First-principles data

compound	case	method	remark	result
pristine p(2×2)-reconstructed Si(100) with buckled dimers	surface Si atom (bonded to 3 Si, and to Cl of the adsorbate; 0.4 Å below the adsorbate-free surface's top heavy atom) beside reacted SiCl2 (split into ClSi (on Si) and Cl (on Si)), coverage 0.85 per nm²	r2SCAN ΔSCF on r2SCAN+rVV10 geometries	its lab check passed, but had no case like this; other products may be lower	Si 2p3/2 core-electron binding energy (CEBE) from the adsorbate-free substrate's vacuum level on a scale anchored to one measured line 105.08 eV; silicon 2p3/2 core-electron binding energy shift (ΔCEBE) from the same level in the substrate 0.84 eV; ΔBE_initial(Si 2p3/2) vs. substrate peak 0.64 eV; screening component of the substrate-referenced silicon 2p3/2 binding-energy shift 0.20 eV
bare, unpassivated NiSi(010) (space group No. 62, Pnma setting, b shortest)	surface Si atom (bonded to 4 Ni and Si, and to C of the adsorbate; 0.2 Å above the adsorbate-free surface's top heavy atom; one of 2 alike) beside intact adsorbed NiCp2, coverage 0.89 per nm²	PBEsol ΔSCF on r2SCAN+rVV10 geometries	its lab check passed, but had no case like this; the thin slab distorts; the surface is metastable, as it has a lower form; partly dissociated, with a bond stretched by over 18%	binding energy of the Si 2p3/2 photoemission line (zero at the Fermi level, calibrated using one measured line) 99.46 eV; silicon 2p3/2 core-electron binding energy shift (ΔCEBE) from the same level in the substrate -0.31 eV
OH/H-terminated Si0.5Ge0.5(100) (OH on Si and H on Ge of each dimer, alternating sides along the row)	surface Si atom (bonded to O, Si and Ge, and to O of the adsorbate; 1.5 Å below the adsorbate-free surface's top heavy atom) beside reacted CO2 (inserted into a surface Ge-Si bond), coverage 0.82 per nm²	HSE06 ΔSCF on r2SCAN+rVV10 geometries	one random arrangement of the alloy; other products may be lower	Si 2p3/2 core-electron binding energy (CEBE) from the adsorbate-free substrate's vacuum level on a scale anchored to one measured line 105.51 eV; silicon 2p3/2 core-electron binding energy shift (ΔCEBE) from the same level in the substrate 1.77 eV
(0001) face of beta-Si3N4 bearing 6.0 NH2 and 6.0 NH species per square nanometre	Si atom (in H2ISi; bonded to 2 H and I, and to N of the surface) of the adsorbed product of the step N-H* + SiH2I2 → N-SiH2I* + HI, coverage 0.67 per nm²	HSE06 ΔSCF on r2SCAN+rVV10 geometries	its lab check passed, but had no case like this; the product may have lower forms	Si 2p3/2 core-electron binding energy (CEBE) from the adsorbate-free substrate's vacuum level on a scale anchored to one measured line 105.72 eV; silicon 2p3/2 core-electron binding energy shift (ΔCEBE) from the same level in the substrate 1.04 eV